We ran rev-vdW-DF2 on CH2OH adsorbed on Mo/Si-terminated tetragonal MoSi2(110) and found that its shortest bond from adsorbate C to surface Si is 1.97 Å, its shortest bond from adsorbate O to surface Mo is 2.32 Å, its C-H bond length within the adsorbate is 1.10 Å, its C-O bond length within the adsorbate is 1.48 Å and its O-H bond length within the adsorbate is 0.98 Å. When Ti(cyclo[CCHCHCHCH])(CH3)2Cp adsorbed on Si-terminated C54-TiSi2(111) is calculated with rev-vdW-DF2, the shortest bond from adsorbate C to surface Si is 1.89 Å, the shortest bond from adsorbate C to surface Ti is 2.56 Å, the longest Ti-C bond length within the adsorbate is 2.46 Å and the longest C-C bond length within the adsorbate is 1.45 Å. When CCCC adsorbed on the Si-terminated CoSi2(111) surface is calculated with rev-vdW-DF2 (remark: the surface itself rearranges), the shortest bond from adsorbate C to surface Si is 1.84 Å, the shortest bond from adsorbate C to surface Co is 1.98 Å and the longest C-C bond length within the adsorbate is 1.48 Å. When CH2CCHCCH2 on Ni/Si-terminated NiSi(111) is calculated with rev-vdW-DF2, the shortest bond from adsorbate C to surface Si is 1.93 Å, the shortest bond from adsorbate C to surface Ni is 2.16 Å and the longest C-C bond length within the adsorbate is 1.55 Å.